Al2Ga4InP7 [R3m], In_P× center (site 3 of 7), 42-atom supercell, elemental reference states by HSE06 (remark: doubtful: it includes the strain energy of another functional's geometry) => formation energy E_f 4.53 eV